CuAlSn2O6 [R3] by LDA → formation energy per atom -1.9 eV per atom
InGa5Se5S [Cm] by r2SCAN+D3(BJ) → formation energy per atom -0.7 eV per atom
Ag2CdGeSeTe3 [Cm] by SG4 → formation energy per atom -0.1 eV per atom
Sc2CuRh3Si4 [C222] by PET-OMat-S (machine-learned potential) → formation energy per atom -0.9 eV per atom
Hf2ScMn3Ge3 [Amm2] by PBEsol → formation energy per atom -0.6 eV per atom
TiWIr6 [P4/mmm] by r2SCAN → formation energy per atom -0.6 eV per atom
PdS2F [C2221] by r2SCAN → formation energy per atom -0.7 eV per atom
Cu2SnGeP4 [I-4] by PBEsol → formation energy per atom 0.0 eV per atom